Simulation summary

DFT-PBEsol run on TiN(001)/m-HfO2(010)/TiN(001) stack with 3.7 excess O nm⁻² and an interstitial H, d = 2.2 Å from the electrode's outermost plane, interface 1, 9.4×10¹³ cm^-2 (remark: one site in one model; only its sign was checked against measurements) finished: shift of the metal/oxide barrier for electrons (positive toward higher effective work function) = 0.02 eV